Computed values

isolated Ar⁰–Pb⁰ atom pair, lowest electronic state found, relative to the separate atoms
functional: scalar-relativistic PBE0
remark: not checked against measurements
interaction potential at an internuclear distance of 0.7 Å: 711.6 eV
interaction potential at an internuclear distance of 0.8 Å: 434.6 eV
interaction potential at an internuclear distance of 0.9 Å: 276.1 eV

isolated Sn⁰–Ta⁰ atom pair, lowest electronic state found, relative to the separate atoms
functional: scalar-relativistic r2SCAN
remark: not checked against measurements; lacks spin-orbit coupling, which matters here
interaction potential at an internuclear distance of 1.8 Å: 8.155 eV
interaction potential at an internuclear distance of 2 Å: 1.778 eV
interaction potential at an internuclear distance of 2.2 Å: -1.010 eV
interaction potential at an internuclear distance of 2.4 Å: -2.187 eV

isolated Li⁰–Na⁰ atom pair, lowest electronic state found, relative to the separate atoms
functional: scalar-relativistic LDA
remark: not checked against measurements
interaction potential at an internuclear distance of 0.05 Å: 6910.4 eV
interaction potential at an internuclear distance of 0.07 Å: 4444.1 eV
interaction potential at an internuclear distance of 0.1 Å: 2682.8 eV
interaction potential at an internuclear distance of 0.125 Å: 1900.2 eV
interaction potential at an internuclear distance of 0.15 Å: 1401.8 eV
interaction potential at an internuclear distance of 0.2 Å: 828.3 eV

isolated K⁰–Ti⁰ atom pair, lowest electronic state found, relative to the separate atoms
functional: scalar-relativistic PBE0
remark: not checked against measurements
interaction potential at an internuclear distance of 0.2 Å: 8074.7 eV
interaction potential at an internuclear distance of 0.25 Å: 5153.0 eV
interaction potential at an internuclear distance of 0.3 Å: 3389.8 eV
interaction potential at an internuclear distance of 0.35 Å: 2321.2 eV
interaction potential at an internuclear distance of 0.4 Å: 1639.4 eV
interaction potential at an internuclear distance of 0.45 Å: 1188.3 eV

isolated Be⁰–Pt⁰ atom pair, lowest electronic state found, relative to the separate atoms
functional: scalar-relativistic LDA
remark: not checked against measurements
interaction potential at an internuclear distance of 0.45 Å: 680.2 eV
interaction potential at an internuclear distance of 0.5 Å: 496.0 eV
interaction potential at an internuclear distance of 0.6 Å: 278.1 eV

isolated Cu⁰–Sr⁰ atom pair, lowest electronic state found, relative to the separate atoms
functional: scalar-relativistic r2SCAN
remark: not checked against measurements
interaction potential at an internuclear distance of 0.25 Å: 11159.2 eV
interaction potential at an internuclear distance of 0.3 Å: 7250.6 eV
interaction potential at an internuclear distance of 0.35 Å: 4823.8 eV
interaction potential at an internuclear distance of 0.4 Å: 3365.0 eV
interaction potential at an internuclear distance of 0.45 Å: 2408.4 eV
interaction potential at an internuclear distance of 0.5 Å: 1754.7 eV

an isolated pair of neutral Al and Sb atoms, lowest electronic state found, relative to the separate atoms
functional: scalar-relativistic CCSD(T)
remark: not checked against measurements
interaction potential at an internuclear distance of 0.2 Å: 11641.8 eV
interaction potential at an internuclear distance of 0.25 Å: 7179.8 eV
interaction potential at an internuclear distance of 0.3 Å: 4781.1 eV
interaction potential at an internuclear distance of 0.35 Å: 3331.6 eV
interaction potential at an internuclear distance of 0.45 Å: 1698.3 eV
interaction potential at an internuclear distance of 0.5 Å: 1255.8 eV

isolated Si⁰–Kr⁰ atom pair, lowest electronic state found, relative to the separate atoms
functional: scalar-relativistic MP2
remark: not checked against measurements
interaction potential at an internuclear distance of 1.1 Å: 74.39 eV
interaction potential at an internuclear distance of 1.2 Å: 51.15 eV
interaction potential at an internuclear distance of 1.3 Å: 34.86 eV
interaction potential at an internuclear distance of 1.4 Å: 23.66 eV
interaction potential at an internuclear distance of 1.5 Å: 16.05 eV
interaction potential at an internuclear distance of 1.6 Å: 10.90 eV

isolated Xe⁰–Tl⁰ atom pair, lowest electronic state found, relative to the separate atoms
functional: scalar-relativistic ωB97M-V
remark: not checked against measurements
interaction potential at an internuclear distance of 0.9 Å: 600.8 eV
interaction potential at an internuclear distance of 1 Å: 383.5 eV
interaction potential at an internuclear distance of 1.1 Å: 248.0 eV

isolated Zn⁰–Kr⁰ atom pair, lowest electronic state found, relative to the separate atoms
functional: scalar-relativistic MP2
remark: not checked against measurements
interaction potential at an internuclear distance of 0.8 Å: 317.4 eV
interaction potential at an internuclear distance of 0.9 Å: 190.1 eV
interaction potential at an internuclear distance of 1 Å: 119.4 eV
interaction potential at an internuclear distance of 1.1 Å: 77.61 eV
interaction potential at an internuclear distance of 1.2 Å: 51.57 eV
interaction potential at an internuclear distance of 1.3 Å: 34.71 eV

isolated B⁰–Ti⁰ atom pair, lowest electronic state found, relative to the separate atoms
functional: scalar-relativistic Hartree-Fock
remark: not checked against measurements
interaction potential at an internuclear distance of 0.8 Å: 59.86 eV
interaction potential at an internuclear distance of 0.9 Å: 35.51 eV
interaction potential at an internuclear distance of 1 Å: 22.08 eV
interaction potential at an internuclear distance of 1.1 Å: 14.37 eV
interaction potential at an internuclear distance of 1.2 Å: 9.568 eV
interaction potential at an internuclear distance of 1.3 Å: 6.714 eV

an isolated pair of neutral Ti and Fe atoms, lowest electronic state found, relative to the separate atoms
functional: scalar-relativistic r2SCAN
remark: not checked against measurements
interaction potential at an internuclear distance of 0.2 Å: 10646.8 eV
interaction potential at an internuclear distance of 0.25 Å: 6530.4 eV
interaction potential at an internuclear distance of 0.3 Å: 4177.8 eV
interaction potential at an internuclear distance of 0.35 Å: 2801.4 eV
interaction potential at an internuclear distance of 0.4 Å: 1967.0 eV
interaction potential at an internuclear distance of 0.45 Å: 1434.3 eV

isolated Ne⁰–S⁰ atom pair, lowest electronic state found, relative to the separate atoms
functional: scalar-relativistic Hartree-Fock
remark: not checked against measurements
interaction potential at an internuclear distance of 0.1 Å: 11841.9 eV
interaction potential at an internuclear distance of 0.125 Å: 8317.9 eV
interaction potential at an internuclear distance of 0.15 Å: 6143.0 eV
interaction potential at an internuclear distance of 0.2 Å: 3639.2 eV
interaction potential at an internuclear distance of 0.25 Å: 2294.3 eV
interaction potential at an internuclear distance of 0.3 Å: 1521.3 eV

isolated Ne⁰–Se⁰ atom pair, lowest electronic state found, relative to the separate atoms
functional: scalar-relativistic MP2
remark: not checked against measurements
interaction potential at an internuclear distance of 0.45 Å: 938.7 eV
interaction potential at an internuclear distance of 0.5 Å: 696.6 eV
interaction potential at an internuclear distance of 0.6 Å: 408.6 eV
interaction potential at an internuclear distance of 0.7 Å: 244.0 eV
interaction potential at an internuclear distance of 0.8 Å: 143.9 eV
interaction potential at an internuclear distance of 0.9 Å: 85.44 eV

an isolated pair of neutral Sr and Ag atoms, lowest electronic state found, relative to the separate atoms
functional: scalar-relativistic r2SCAN
remark: not checked against measurements
interaction potential at an internuclear distance of 1.3 Å: 53.88 eV
interaction potential at an internuclear distance of 1.4 Å: 35.50 eV
interaction potential at an internuclear distance of 1.5 Å: 23.47 eV
interaction potential at an internuclear distance of 1.6 Å: 15.50 eV
interaction potential at an internuclear distance of 1.8 Å: 6.511 eV
interaction potential at an internuclear distance of 2 Å: 2.344 eV

isolated Tc⁰–Hf⁰ atom pair, lowest electronic state found, relative to the separate atoms
functional: scalar-relativistic r2SCAN
remark: not checked against measurements
interaction potential at an internuclear distance of 0.8 Å: 598.7 eV
interaction potential at an internuclear distance of 0.9 Å: 350.4 eV
interaction potential at an internuclear distance of 1 Å: 206.4 eV